formula; space group; system; method; remark; result
ordered CdS₀.₂₅Se₀.₂₅Te₀.₅; Pm; -1.2% (001) biaxial strain; PBEsol; -; "ΔE vs. the undeformed cell 2.043 meV/atom; average in-plane stress (tensile positive) -0.788 GPa"
ordered Ga₀.₅Al₀.₅Sb; C2/m; +2% (001) biaxial strain; PET-OMAD-S (machine-learned potential); -; "ΔE vs. the undeformed cell 3.962 meV/atom; average in-plane stress (tensile positive) 1.423 GPa"
Sr3ZrTi2O9; P4/mmm; -3% biaxial strain in the (001) plane; rigid-ion Morse (force field); -; "ΔE vs. the undeformed cell 27.52 meV/atom; average in-plane stress (tensile positive) -12.11 GPa"
CdHg3Br8; P-42m; -2% biaxial strain in the (001) plane; PET-OMAD-S+D3(BJ) (machine-learned potential); -; "ΔE vs. the undeformed cell 1.029 meV/atom; average in-plane stress (tensile positive) -0.304 GPa"
alpha-Li₂O; -; +3.6% biaxial strain parallel to (110), zero out-of-plane strain; rigid-ion Morse (force field); -; "ΔE vs. the undeformed cell 17.12 meV/atom; average in-plane stress (tensile positive) 8.369 GPa"
ordered Ge₁.₅Si₁.₅N₄; Cc; +2% biaxial strain parallel to (100), zero out-of-plane strain; PET-OMAD-S (machine-learned potential); -; "ΔE vs. the undeformed cell 12.67 meV/atom; average in-plane stress (tensile positive) 8.566 GPa"
zinc-blende InP; F-43m; +1.5% uniaxial strain along [110]; Vashishta (force field); -; "ΔE vs. the undeformed cell 1.445 meV/atom; applied uniaxial stress (σ > 0 for tension) 1.217 GPa"
Mg2HfGeO6; R3; +0.75% biaxial strain in the (0001) plane; PET-OMat-S+D3(BJ) (machine-learned potential); -; "ΔE vs. the undeformed cell 1.561 meV/atom; average in-plane stress (tensile positive) 3.072 GPa"
Si4GeSn3; P2; +0.75% shear strain between [001] and [010]; GFN1-xTB (tight binding); -; "ΔE vs. the undeformed cell 0.069 meV/atom; σ_shear 0.121 GPa"
Fe₂Co₃Ni; Cm; +2.25% biaxial strain parallel to (100), zero out-of-plane strain; PBE; doubtful; ΔE vs. the undeformed cell 14.72 meV/atom
Na₂BaMgPNO₈; P3; uniaxial strain ε = +2.4% along [112̄0]; PET-OMAD-S (machine-learned potential); -; "ΔE vs. the undeformed cell 2.362 meV/atom; applied uniaxial stress (σ > 0 for tension) 2.691 GPa"
ZrSi₃O₈; Fmm2; +3% biaxial strain parallel to (100), zero out-of-plane strain; CHGNet 0.3.0 (machine-learned potential); -; "ΔE vs. the undeformed cell 23.39 meV/atom; average in-plane stress (tensile positive) 5.804 GPa"
K3TaNb2O9; Amm2; +3% biaxial strain in the (100) plane; PBEsol; -; "ΔE vs. the undeformed cell 13.85 meV/atom; average in-plane stress (tensile positive) 5.107 GPa"
CdSnSiGeO₇; P1; +2% (001) biaxial strain; PBE; -; "ΔE vs. the undeformed cell 5.934 meV/atom; average in-plane stress (tensile positive) 3.764 GPa"
AgAl5Se8; F-43m; -3% biaxial strain in the (001) plane; MACE-MPA-0+D3(BJ) (machine-learned potential); -; "ΔE vs. the undeformed cell 6.006 meV/atom; average in-plane stress (tensile positive) -1.583 GPa"
AgIn; R-3m; +1% biaxial strain in the (0001) plane; PBEsol; doubtful; ΔE vs. the undeformed cell 1.186 meV/atom
SnSi₂; I4̄m2; -0.8% (110) biaxial strain; GFN1-xTB (tight binding); -; "ΔE vs. the undeformed cell 0.992 meV/atom; average in-plane stress (tensile positive) -0.788 GPa"
Pb₂HfSnO₆; P4/m; -2.25% biaxial strain parallel to (001), zero out-of-plane strain; PBEsol; -; "ΔE vs. the undeformed cell 17.45 meV/atom; average in-plane stress (tensile positive) -9.347 GPa"
TiVO₄; I4̄m2; uniaxial strain ε = -2.4% along [001]; MACE-MPA-0 (machine-learned potential); -; "ΔE vs. the undeformed cell 2.270 meV/atom; applied uniaxial stress (σ > 0 for tension) -2.619 GPa"
MnCoNi2; Pmmm; -2.4% uniaxial strain along [100]; MEAM (force field); -; "ΔE vs. the undeformed cell 4.642 meV/atom; applied uniaxial stress (σ > 0 for tension) -5.683 GPa"
MoSeTe; -; 2D form, biaxial in-plane strain ε = +4.8%; PBEsol; -; "ΔE vs. the undeformed cell 53.33 meV/atom; average in-plane stress (tensile positive) 5.009 N/m"
h-BN; P63/mmc; -1% biaxial strain in the (0001) plane; LDA; -; "ΔE vs. the undeformed cell 6.333 meV/atom; average in-plane stress (tensile positive) -11.88 GPa"
ordered InTe₀.₅Se₀.₅; P6̄m2; +1.5% (0001) biaxial strain; r2SCAN+D3(BJ); -; "ΔE vs. the undeformed cell 3.222 meV/atom; average in-plane stress (tensile positive) 1.048 GPa"
PbSn₄S₅; I4/mmm; +0.75% (001) biaxial strain; r2SCAN; -; "ΔE vs. the undeformed cell 1.313 meV/atom; average in-plane stress (tensile positive) 1.139 GPa"